Computed values

Compound	Space group	Theory	Result
δ-niobium nitride	-	RPBE	DOS within ~0.2 eV of EF 0.512 states/eV per atom; mean carrier speed at the Fermi energy 8.006 10⁵ m/s; energy relative to wurtzite -166.6 meV atom⁻¹
magnesium germanium nitride	P3m1, No. 156	r²SCAN	bulk modulus B 144 GPa
Ga2InScO6	R3, No. 146	WC	enthalpy of formation -2.23 eV atom⁻¹
V2Zr3S2Se8	P3m1, No. 156	PBE+D3(BJ)	DOS within ~0.4 eV of EF 0.428 states/eV per atom; spin polarization near the Fermi level 58.56 %; maximum site-projected spin moment 1.217 Bohr magnetons